ZnNi₂TeO₆ (Pnnm)
functional: r²SCAN+U
Néel temperature T_N: 65 K
mean-field ordering temperature: 87 K
Weiss temperature θ_W: -83 K
spin wave (SW) bandwidth W_SW: 23 meV
maximum magnon velocity: 9.5 km/s
spin-wave velocity along the slowest direction: 7.0 km/s

BaV(PO4)2 (P-1)
functional: r²SCAN+U
K_0: 42 GPa

K₂TcBr₆ (Fm3̄m)
functional: r²SCAN+rVV10
atomic volume: 30 Å³ per atom

La₂Ru₂Ge₂B (C2/m)
functional: DFT-r2SCAN
perceptual lightness L*: 73
CIE a*: -1
colour coordinate b*: 3
CIELAB chroma C*: 3

IrInSn (F4̄3m)
functional: DFT-r2SCAN
bare Drude plasma energy: 7.02 eV
lowest volume plasmon energy E_p: 14.23 eV
Q_LSP (−ε′/ε″) at 633 nm: 0.14
solar energy absorption of an opaque layer: 35 %
luminous transmittance T_lum for a 10 nm thin film: 40 %
average interband dielectric loss factor ε″ over the 800–2500 nm band: 17

Ba3AlP3 (Pnma)
functional: r²SCAN+rVV10
C11: 60.9 GPa
C12: 27.3 GPa
C13: 23.6 GPa
C22: 76.6 GPa
C23: 20.5 GPa
C33: 63.1 GPa

V4O3F9 (P1)
functional: r²SCAN+U
electron density-of-states effective mass: 8.3 m₀
effective conduction band density of states (300 K): 6e+20 per cm³
separation between the lowest conduction band and the next one of the same spin: 0.03 eV
separation between the spin-up and spin-down conduction band minima: 0.80 eV
hole effective mass m_h*: 4.2 m₀
density of states effective mass of holes: 7.2 m₀

Y₃RuPt₂In₂Sn (Amm2), 99Ru Mössbauer spectroscopy
functional: DFT-r2SCAN
Ru Mössbauer isomer shift with respect to ruthenium metal: -0.47 mm/s
Ru quadrupole interaction eQV_zz: 1.03 mm/s
EFG tensor eigenvalue V_zz for Ru: 13.3 ×10²¹ V/m²
η_Q(Ru): 0.04

GdMnB₄ (Pbam)
functional: DFT-r2SCAN
remark: metallic, and in good metals electrons carry most of the heat
B/G: 1.01
P-wave velocity V_P: 7.85 km/s
transverse elastic wave velocity v_t: 5.13 km/s
average sound velocity: 5.62 km/s
θ_Debye: 780 K
κ_L,min: 2.2 W/(m·K)

PbMn2SnO6 (R3)
functional: r²SCAN+U
electron density-of-states effective mass: 1.8 m₀
effective conduction band density of states (300 K): 5.9e+19 per cm³
separation between the lowest conduction band and the next one of the same spin: 0.91 eV
separation between the spin-up and spin-down conduction band minima: 1.21 eV
hole effective mass m_h*: 2.6 m₀
density of states effective mass of holes: 3.9 m₀

dysprosium orthogallate (Pnma)
functional: r²SCAN shifted to the HSE06 gap
remark: 4f levels left out
photon energy at which the direct absorption coefficient reaches 1 μm⁻¹: 5.85 eV
theoretical offset of the absorption onset above the band gap: 0.05 eV
photon energy at which the direct absorption coefficient reaches 10 μm⁻¹: 6.40 eV
direct absorption coefficient at 589 nm: 0.00 per μm
ideal solar cell efficiency η (thickness L = 0.5 μm, direct absorption): 0.0 %

Nb₃BrCl₇ (Cm)
functional: r²SCAN+rVV10
net spin moment: 0.1 μ_B/atom